First-principles data

At the r²SCAN+rVV10 level, AsN2Se2 (space group C2/m) shows a compression modulus of 19 GPa. At the r²SCAN+U level, Y2CrSbO7 (space group Imma) shows a K/μ of 1.73, a longitudinal sound velocity v_L of 7.67 km s⁻¹, a speed of sound (transverse waves) of 4.38 km s⁻¹, a Debye sound velocity v_D of 4.87 km s⁻¹, a θ_Debye of 633 K and a κ_ph,min of 1.7 W/(m K). At the DFT-r2SCAN level, Ca2Ir2ZnSn3 (space group Cm) shows a L* of 73, an a* of 1, a b* of 4 and a CIELAB chroma C* of 4. According to DFT-r2SCAN, CeIrSi3 (space group I4mm) has a net spin moment of 0.00 Bohr magnetons per atom. At the DFT-r2SCAN level, TiW2Mn (space group F-43m) shows an average partial charge on titanium by Bader partitioning of 1.27 e, an average partial charge on tungsten by Bader partitioning of -0.59 e and an average partial charge on manganese by Bader partitioning of -0.08 e. At the DFT-r2SCAN level, LaBi2O4Se (space group P4/mmm) shows a μ_O of 0.04 μ_B and a μ_Se of 0.74 μ_B. At the DFT-r2SCAN level, Y2Cu7Ga3 (space group P2/m) shows a gallium 4p occupation number per atom of 2.7 and a Ga 4p-band center vs. E_F (occupied states) of -3.32 eV. At the r²SCAN+rVV10 level, K2LiTmCl6 (space group P21/c) shows a hole effective mass m_h* at 6° from the (001) normal of 4.0 m_0, a valence-band hole effective mass at an angle of 6° to a of 5.9 m_0 and an effective mass of holes in the b direction of 6.0 m_0.